First-principles data

formula, system, theory, remark, "core-level W 4f7/2 binding energy (from the Fermi level, calibrated to one measured line) [eV]", core-level W 4f7/2 binding-energy shift (relative to the substrate's own line) [eV]
pristine W(110), "surface W atom (bonded to H and 10 W, and to C of the adsorbate; level with the adsorbate-free surface's top heavy atom) beside reacted Ta(NMe2)5 (split into C8H24N4Ta (on W) and C2H6N (on W)), at a coverage of 0.88/nm²", RPBE ΔSCF on r2SCAN+rVV10 geometries, "its lab check passed, but had no case like this; other products may be lower", 31.19, -0.21